Calculated properties

Task: estimate the r²SCAN result for monoclinic Cs2Pd(CO3)2 (space group C2/m, No. 12).
Answer: ΔE_f -1.54 eV per atom

Task: estimate the r2SCAN+U result for Li2CuBr4 (space group C2/m).
Answer: ΔE_f -1.17 eV per atom

Q: What does r²SCAN give for monoclinic LaGeS3 (space group P2_1/c, No. 14)?
A: The ΔE_f is -1.46 eV per atom.

Task: estimate the r²SCAN result for YNi5Al7 (space group Imm2).
Answer: ΔE_f -0.61 eV per atom

Task: estimate the r²SCAN result for rhombohedral La2Ni15In2 (space group R-3m, No. 166).
Answer: ΔE_f -0.11 eV per atom

Q: What does r²SCAN give for monoclinic Pd2PtAu8 (space group C2/m, No. 12)?
A: The ΔE_f is -0.05 eV per atom.

Q: What does r²SCAN give for AuIn (space group P63/mmc)?
A: The ΔE_f is -0.28 eV per atom.
In the lab, AuIn (phase not stated) shows a formation enthalpy of -10.8 kcal/mol (298.15 K).

Q: What does r2SCAN+U give for monoclinic Ba4CaCu2Fe4F28 (space group C2, No. 5)?
A: The ΔE_f is -3.05 eV per atom.

Task: estimate the r²SCAN result for orthorhombic La3Al2 (space group Immm, No. 71).
Answer: ΔE_f -0.37 eV per atom

Task: estimate the r²SCAN result for La2IrPd (space group Amm2).
Answer: ΔE_f -0.83 eV per atom

Q: What does r2SCAN+U give for monoclinic Sr2GaWO6 (space group P2_1/c, No. 14)?
A: The ΔE_f is -2.71 eV per atom.

Task: estimate the r²SCAN result for RhSn (space group Pnma).
Answer: ΔE_f -0.49 eV per atom

Task: estimate the r2SCAN+rVV10 result for FrAtCl2 (space group R-3m).
Answer: ΔE_f -1.38 eV per atom

Q: What does r²SCAN give for tetragonal CuAgZn5 (space group P4/mmm, No. 123)?
A: The ΔE_f is 0.00 eV per atom.

Q: What does r²SCAN give for tetragonal La2Cu3AlGe4 (space group P-4m2, No. 115)?
A: The ΔE_f is -0.58 eV per atom.

Q: What does r²SCAN give for trigonal Na2TcF6 (space group P-3m1, No. 164)?
A: The ΔE_f is -2.71 eV per atom.

Task: estimate the r²SCAN result for cubic MgHfAuZn (space group F-43m, No. 216).
Answer: ΔE_f -0.40 eV per atom

Q: What does r2SCAN+rVV10 give for monoclinic CuPdTe4 (space group P2/m, No. 10)?
A: The ΔE_f is -0.12 eV per atom.

Q: What does r²SCAN give for BaSc4Zn5 (space group P4/mmm)?
A: The ΔE_f is -0.31 eV per atom.

Q: What does r²SCAN give for cubic SrNiP (space group P2_13, No. 198)?
A: The ΔE_f is -0.95 eV per atom.

Q: What does r²SCAN give for ZrTa2Nb (space group P4/mmm)?
A: The ΔE_f is 0.09 eV per atom.

Q: What does r²SCAN give for rhombohedral ZnS (zinc sulphide) (space group R3m, No. 160)?
A: The ΔE_f is -0.98 eV per atom.
Experiment gives ZnS (phase not stated) a formation enthalpy of -48.5 kcal/mol (298 K).

Task: estimate the r²SCAN result for orthorhombic Ta6Mo5Co (space group Immm, No. 71).
Answer: ΔE_f -0.18 eV per atom

Q: What does r2SCAN+U give for kröhnkite (Na2Cu(SO4)2·2H2O)?
A: The ΔE_f is -1.55 eV per atom.